compound & space group & method & result \\
\hline
cubic W3Ni2N & P4132 & DFT (r2SCAN) & unscreened Drude plasma energy 1.57 eV; opaque-surface solar absorptance α_sol 39 %; fraction of daylight transmitted by a 10-nm-thick film 14 %; absorptive part ε2 of the interband dielectric function averaged from 800 to 2500 nm 51 \\
monoclinic C13H11N3O3 & Pc & hybrid DFT (HSE06) & calculated energy band gap 2.08 eV \\